DFT results

Calculations on an O atom (in C4H10AlO4; bonded to C and Al; accepting an H bond from O) of the adsorbed product of the step O-AlMe(OiPr)* + O3 → O-Al(OiPr)(CH2-OOOH)* (earlier: AlMe2(OiPr) monomer binds at O-H and loses Me as CH4) on (101) surface of α-cristobalite SiO2 with a single-silanol density of 4.9 nm⁻² (areal coverage of 0.61 per square nanometer) with HSE06 ΔSCF on r²SCAN+rVV10 geometries (remark: its lab check passed, but had no case like this; the product may have lower forms) yield an O 1s binding energy (referenced to the vacuum level of the adsorbate-free surface, calibrated to one measured line) of 536.88 eV and an O 1s BE shift from the substrate signal of -1.07 eV.

With r2SCAN meta-GGA, we obtain for an O atom (bonded to 3 In and 1 Ga; 2.71 Å from the defect) at an O vacancy holding one H (charge -1; as H on metal; the missing O was bonded to 3 In and 1 Ga; nearest metals In at 1.6 Å, In at 1.8 Å, In at 2.2 Å, Zn at 3.5 Å and Ga at 3.6 Å) in glassy InGaZnO4 (remark: such values missed their lab check; a learned potential made the glass; metals trap two of the electrons, and in HSE06 such forms are almost never as stable as charge +1) an oxygen-17 quadrupolar coupling C_Q of 4.97 MHz and an EFG asymmetry parameter η of 0.81.